crystal  case  method  remark  result
Sn in place of Si at the interface of C54-TiSi2(010) on Si(001)  0.67×10¹⁴ per cm²  r²SCAN  an idealized interface; this method failed its lab check  n-SBH shift relative to the undoped interface -0.01 eV
1L ZrS$_{3}$ in contact with Cu (100)  -  r2SCAN+rVV10  the sheet didn't stay whole  ideal work of separation (unrelaxed) 2.197 J/m²; equilibrium interlayer distance d$_{eq}$ 2.136 Å; work function Φ of the contact 4.651 eV; change in vacuum level upon adsorption of the 2D material 0.340 eV